Calculated properties

Task: estimate the DFT-r2SCAN result for Ca2Ga5Pt3 (Ibam, orthorhombic).
Answer: L* 77, CIE a* 2, CIE b* 8 and CIE 1976 a,b chroma 8

Task: estimate the DFT-r2SCAN result for AgAl2Pd (P4/mmm, tetragonal).
Answer: optical reflectivity R at 450 nm 57 %, optical reflectivity R at 550 nm 58 %, optical reflectivity R at 633 nm 56 % and optical reflectivity R at 650 nm 55 %

Task: estimate the DFT-r2SCAN result for ordered Ba0.2Ca0.8Au (P4/mmm, tetragonal).
Answer: computed fundamental gap including spin–orbit effects 0.00 eV

Task: estimate the DFT-HSE06 result for RbCr5O8 (C2/m).
Answer: computed energy gap 4.2 eV

Q: What does DFT-r2SCAN give for Au6ZnZr (C2/m, monoclinic)?
A: The elastic stiffness C44 is 41.0 GPa, the elastic stiffness C55 is 20.2 GPa, the elastic stiffness C66 is 36.7 GPa, the elastic stiffness C15 is -18.1 GPa, the elastic stiffness C25 is -3.3 GPa and the elastic stiffness C35 is 12.4 GPa.

Task: estimate the DFT-r2SCAN result for Ag2Pd2Sr7 (Imm2, orthorhombic).
Answer: density of states at the Fermi energy 0.56 per eV per atom

Task: estimate the DFT-r2SCAN result for GaLa2P3Pd4 (P-4m2, tetragonal).
Answer: La 5d PDOS at E_F (states/eV/La atom) 0.39, La 4f PDOS at E_F (states/eV/La atom) 0.10, Pd 4d PDOS at E_F (states/eV/Pd atom) 0.28, Ga 4s PDOS at E_F (states/eV/Ga atom) 0.12, Ga 4p PDOS at E_F (states/eV/Ga atom) 0.31 and P 3p PDOS at E_F (states/eV/P atom) 0.39

Q: What does DFT-r2SCAN give for Mn2TaTi2 (Cmcm, orthorhombic)?
A: The net μ_spin (SOC) is 0.27 μB per formula unit.

Q: What does DFT-r2SCAN give for K3NS2O6·H2O (P-1, triclinic)?
A: The elastic stiffness C11 is 60.5 GPa, the elastic stiffness C12 is 16.3 GPa, the elastic stiffness C13 is 18.6 GPa, the elastic stiffness C22 is 48.4 GPa, the elastic stiffness C23 is 22.1 GPa and the elastic stiffness C33 is 37.7 GPa.

Q: What does DFT-HSE06 give for LaO11Sr2Ta3 (Immm, orthorhombic)?
A: The computed minimum vertical gap between the valence and conduction bands is 4.68 eV, the computed fundamental gap including spin–orbit effects is 4.51 eV and the computed minimum vertical band gap in the presence of SOC is 4.57 eV.

Q: What does DFT-r2SCAN give for ScZrSnC (P63mc)?
A: The shear modulus G is 80.8 GPa, the Young modulus is 197 GPa, the Poisson's ratio is 0.22, the crystallographic density D_x is 6.11 g/cm^3, the bulk modulus B is 117 GPa and the universal elastic anisotropy (A_U) is 0.04.

Q: What does DFT-r2SCAN give for Nb3RuV (C2/m, monoclinic)?
A: The Nb 4d PDOS per atom integrated over occupied states is 4.2, the occupied Nb 4d band center relative to the Fermi level is -2.18 eV, the V 3d PDOS per atom integrated over occupied states is 3.8, the occupied V 3d band center relative to the Fermi level is -1.51 eV, the Ru 4d PDOS per atom integrated over occupied states is 7.2 and the occupied Ru 4d band center relative to the Fermi level is -3.06 eV.

Q: What does DFT-HSE06 give for AlF9V2 (P-3m1, trigonal)?
A: The computed minimum vertical gap between the valence and conduction bands is 3.71 eV.

Q: What does r²SCAN+rVV10 give for C3H3Br2Cu2N3 (P63mc, hexagonal)?
A: The H 1s PDOS per atom integrated over occupied states is 0.6, the occupied H 1s band centre relative to the VBM is -8.07 eV, the Br 4p PDOS per atom integrated over occupied states is 5.6 and the occupied Br 4p band centre relative to the VBM is -3.45 eV.

Q: What does DFT-r2SCAN give for Ag2BaGeIn (Imm2, orthorhombic)?
A: The bare conduction-electron plasma energy E_p is 3.99 eV, the smallest eigenvalue of the unscreened plasma frequency tensor is 3.26 eV, the lowest-energy plasmon is 10.40 eV, the solar absorptance α_s (opaque) is 47 %, the light transmittance τ_v of a 10 nm layer is 21 % and the bandwidth of hyperbolic dispersion is 0.00 eV.

Q: What does r²SCAN+U give for CuGaMnO4 (P4122, tetragonal)?
A: The mean atomic spin moment of manganese including its induced spin density is 3 Bohr magnetons.

Task: estimate the DFT-r2SCAN result for Pd9V2Zn (P4/mmm, tetragonal).
Answer: computed energy gap 0.0 eV

Task: estimate the DFT-r2SCAN result for AuFe2Sc8 (C2/m, monoclinic).
Answer: density of states at the Fermi energy 0.68 per eV per atom

Q: What does r²SCAN+U give for CrMoO6Sr2 (C2/m, monoclinic)?
A: The maximum spin moment within an atomic sphere is 2.31 Bohr magnetons.

Task: estimate the DFT-r2SCAN result for Ag2Al2Ba (P4/nmm, tetragonal).
Answer: imaginary part of the dielectric constant due to interband transitions at 0.5 eV 69, imaginary part of the dielectric constant due to interband transitions at 0.75 eV 45, imaginary part of the dielectric constant due to interband transitions at 1 eV 32, imaginary part of the dielectric constant due to interband transitions at 1.25 eV 28, imaginary part of the dielectric constant due to interband transitions at 1.5 eV 23 and imaginary part of the dielectric constant due to interband transitions at 2 eV 11

Q: What does r²SCAN+U+rVV10 give for Cl12CrMn2Rb6 (I4/mmm, tetragonal)?
A: The volume magnetization μ_0M is 0.27 T and the spin polarization ratio at the Fermi level is 100 %.

Q: What does DFT-r2SCAN give for Sn9SrY2 (P4/mmm, tetragonal)?
A: The Y–Sn nearest-neighbor distance is 3.30 angstrom, the smallest tin–tin separation d_min is 3.31 angstrom and the Sr–Sn nearest-neighbor distance is 3.37 angstrom.

Task: estimate the r²SCAN+rVV10 result for C16H23NO8 (P1, triclinic).
Answer: elastic stiffness C45 3.8 GPa, elastic stiffness C46 -2.0 GPa and elastic stiffness C56 -1.6 GPa

Task: estimate the DFT-r2SCAN result for ErNa3O8V2 (P21/c, monoclinic).
Answer: hole effective mass at 8° from the a axis 4.1 mₑ, m_h* (∥ b) 14 mₑ and valence-band hole effective mass at an angle of 8° to the reciprocal axis c* 16 mₑ

Task: estimate the r²SCAN+U result for CoKLiO3 (Cmcm, orthorhombic).
Answer: volume 12 Å³/atom

Task: estimate the r²SCAN+U result for Al2O7V2 (C2/c, monoclinic).
Answer: average electron effective mass 9.30 mₑ

Task: estimate the DFT-r2SCAN result for Y2AsP (P4/mmm).
Answer: enthalpy of formation -1.8 eV atom⁻¹

Task: estimate the DFT-r2SCAN result for InMg6Zn (P-6m2, hexagonal).
Answer: Zn-site V_zz -0.57 ×10²¹ V/m², asymmetry parameter η of the Zn EFG tensor 0.00, Zn quadrupolar coupling magnitude 1.69 MHz, highest Zn NQR frequency 0.508 MHz, In-site V_zz -0.95 ×10²¹ V/m² and asymmetry parameter η of the In EFG tensor 0.00

Task: estimate the r²SCAN+rVV10 result for BaSrNi (P21/m).
Answer: volume scaling exponent of the magnetic moment -0.93 and bulk modulus B 13.0 GPa

Q: What does r²SCAN+SOC give for C2H6AlCl3Se (Pbcm, orthorhombic)?
A: The hole-band spin splitting is 0.00 meV, the linear-in-k valence-band spin-splitting parameter is 0.00 eV Å, the spin splitting of the conduction band is 0.00 meV and the spin-splitting strength α in the conduction band is 0.00 eV Å.

Q: What does DFT-r2SCAN give for sodalite-type Al6Ca4O13?
A: The r²SCAN energy gap without spin-orbit interaction is 4.52 eV.

Q: What does DFT-r2SCAN give for Mg5PtAu6 (Immm)?
A: The enthalpy of formation is -0.5 eV atom⁻¹.